crystal & symmetry & case & experiment & method & remark & result \\
\hline
CsFe4Al7O17 & P63/mmc & - & - & r2SCAN+U & - & volume 11.6 Å3/atom \\
TlBaSnTaO₆ (1 0 0) surface & F4̄3m & - & - & DFT (r2SCAN) & may be polar & surface energy γ 1.08 J m⁻² \\
Si2Te3Se & I-4 & - & - & DFT (r2SCAN) & - & ρ_calc 2.19 g/cm³; decomposition energy (negative if stable) 36 meV per atom; energy of cohesion 3.29 eV/atom \\
Gd₂Ge₂O₇ & Fd3̄m & - & - & hybrid DFT (HSE06) & - & computed electronic band gap 4.71 eV \\
Rb₂La₂Ta₂O₉ & P4/mmm & - & - & DFT (r2SCAN) & - & ρ_calc 5.81 g/cm³; decomposition energy (negative if stable) 118 meV per atom; energy of cohesion 6.44 eV/atom \\
Ca₄InO (0 2 1) surface & Cmcm & - & - & r2SCAN+rVV10 & - & surface energy γ 0.76 J m⁻² \\
YBi₃O₆ & R3 & - & - & hybrid DFT (HSE06) & - & computed Eg (direct) 3.69 eV \\
SrInNb2O6 & Fm-3m & (100) surface & - & DFT (r2SCAN) & - & surface energy γ 0.88 J m⁻² \\
Cu₂GaAlO₄ & Pbcn & N_{O} center & - & r2SCAN, against HSE06's band edges & - & EA − EV 0.65 eV; deepest defect level measured from the nearest band edge 0.65 eV; acceptor-related photoluminescence band maximum ħω_max 2.16 eV; classical energy barrier to non-radiative capture at the defect 5.96 eV \\
Zr₉Be₈PbSi₈Bi & P3m1 & - & - & DFT (PBEsol) & - & G 82 GPa; Young's modulus of elasticity 201 GPa \\
La₂ZnO₄ & I4/mmm & - & - & DFT (r2SCAN) & - & formation enthalpy -3.04 eV/atom \\
CsBa₆Zr₇O₂₁ & R3̄ & - & - & DFT (PBEsol) & - & volume 14.7 Å3/atom \\
CsCuThSeS₂ & Cmcm & - & - & DFT (r2SCAN) & - & volume 29.6 Å3/atom \\
Rb₁₁Cu₄Nb₅Te₂₀ & P1 & - & - & r2SCAN+rVV10 & - & total magnetic moment per atom 0.00 μB/atom \\
CuInI₂ (3 1 2) surface & I4̄2d & - & - & r2SCAN+rVV10 & - & surface energy γ 0.19 J m⁻² \\
MgCoGa₂ (0 1 1) surface & Pnma & - & - & DFT (r2SCAN) & on (011), next to Co & r²SCAN co-adsorption energy of adjacent H₂ fragments -0.66 eV \\
In2WO4 & C2 & (110) surface & - & r2SCAN+rVV10 & - & surface energy γ 0.25 J m⁻² \\
AgCuSe & C2/m & - & AgCuSe (eucairite (orthorhombic)): density 7.887 g/cm³ (298 K, X-ray diffraction) & DFT (r2SCAN) & - & ρ_calc 7.03 g/cm³; decomposition energy (negative if stable) 49 meV per atom; energy of cohesion 3.20 eV/atom \\
Ag₂UO₄ & Cmce & - & - & DFT (r2SCAN) & - & total magnetic moment per atom 0.00 μB/atom \\
Ba₄Pt₂HfTiO₁₂ & P6₃mc & - & - & hybrid DFT (HSE06) & - & computed electronic band gap 3.78 eV \\
D019 Fe₃Sn & - & - & - & DFT (r2SCAN) & - & incompressibility 115 GPa \\
Bi₂MgCdZnI₁₂ & P312 & - & - & DFT (r2SCAN) & - & formation enthalpy -0.69 eV/atom \\
AuInO₂ & R3̄m & - & - & r2SCAN+rVV10 & - & ρ_calc 9.80 g/cm³; energy of cohesion 4.24 eV/atom \\
verbeekite (PdSe₂) & - & - & - & r2SCAN+rVV10 & - & incompressibility 59 GPa \\
Ca₃Mg₂₁Mn₄O₃₂ & Cmmm & - & - & hybrid DFT (HSE06) & - & ρ_calc 3.67 g/cm³; decomposition energy (negative if stable) 43 meV per atom \\
Y₃As₅O₁₂ & R3 & - & - & DFT (r2SCAN) & - & r2SCAN high-frequency relative permittivity 3.92 \\
SnTeO4F2 & P-421m & no spin & - & r2SCAN+rVV10 & - & formation enthalpy -1.71 eV/atom \\
SnH₆C₂P₂O₆ & R3̄ & - & - & r2SCAN+rVV10 & - & total magnetic moment per atom 0.00 μB/atom \\
Ba3CaIr2O9 & P63/mmc & neutral O vacancy, O-rich & - & DFT (r2SCAN) & - & ΔEf 2.97 eV \\
InAl₄ (0 0 1) surface & R3̄m & - & - & DFT (r2SCAN) & - & work function φ 3.97 eV \\
Ni₂SiO₄ olivine & - & - & formation enthalpy -1400.8 kJ/mol (orthorhombic, 298 K) & DFT (r2SCAN) & - & formation enthalpy -1.96 eV/atom \\
RuPdCu & R3̄m & - & - & DFT (r2SCAN) & - & total magnetic moment per atom 0.00 μB/atom \\